DFT results

When CSi3 [R3m] (biaxially strained by -2.4% in the (0001) plane) is calculated with GFN1-xTB (tight binding), the average DOS within approximately ±0.2 eV of the Fermi level is 0.172 states/eV per atom, the Fermi velocity averaged over the Fermi surface is 4.001 10⁵ m/s, the ΔE vs. the undeformed cell is 12.36 meV/atom and the mean in-plane normal stress in the tension-positive convention is -4.966 GPa.